DFT results

compound; space group; case; functional; work function [eV]; expt.
NbTe4W; -; sheet; PW91; 4.9; -
NbO2; -; sheet; DFT-PBE; 7.0; -
CsCl-type LiPd; -; (110) surface plane, 8.3 Å slab; DFT-PBEsol; 3.9; -
CuO; P42/mmc; (101) surface, 10.2 Å film; DFT-PBE; 5.4; CuO (C2/c): work function 5.34 eV (photoelectric threshold of semiconductor, surface possibly not fully clean)